First-principles data

Crystal	Space group	Functional	Remark	Result
Y$_{2}$Co$_{2}$Ga	Cmmm, No. 65	r²SCAN	-	density of states within about 0.2 eV of the Fermi level 0.649 states/eV per atom; spin polarisation near the Fermi level -18.93 %; largest spin moment on one atom 1.438 μB
Ta$_{2}$MoGa$_{2}$	P4/mbm, No. 127	vdW-DF2	-	density of states within about 0.2 eV of the Fermi level 0.298 states/eV per atom
Nb$_{5}$Te$_{4}$	I4/m, No. 87	SOGGA	-	density of states within about 0.2 eV of the Fermi level 0.622 states/eV per atom
Co$_{3}$Ga$_{2}$	P4/mmm, No. 123	HSE03	doubtful: the cells may be in different spin or electronic states, so their differences needn't come from the stated change	density of states within about 0.2 eV of the Fermi level 0.374 states/eV per atom; spin polarisation near the Fermi level -16.29 %; largest spin moment on one atom 2.276 μB